amorphous InGaZnO4, O atom (bonded to 3 In and 1 Zn; 2.73 Å from the defect) at an O vacancy holding one H (charge +1; as H on metal; the missing O was bonded to 3 In; nearest metals In at 2.0 Å, In at 2.1 Å, In at 2.3 Å, Zn at 3.1 Å and In at 3.1 Å) / HSE06 on r2SCAN geometries (remark: such values missed their lab check; a learned potential made the glass) / ¹⁷O quadrupole coupling constant (C_Q): -2.31 MHz